1. B2C2Ca in I4/mcm, carriers: holes, per-atom: 0.05: PBEsol superconducting temperature with 0.05 holes per atom 68.4 K, superconducting temperature by anisotropic theory with 0.05 holes per atom 66.0 K, electron-phonon coupling λ with 0.05 holes per atom 1.28, logarithmic mean energy of the phonons that couple with 0.05 holes per atom 53.5 meV